Calculated properties

gas-phase ligand exchange MoH2Cp2 + AlH3 → MoH3Cp + AlH2Cp
functional: r²SCAN-D4//ωB97X-D3(BJ)
remark: not checked against measurements
ΔH of reaction at 298 K: 226.2 kJ mol⁻¹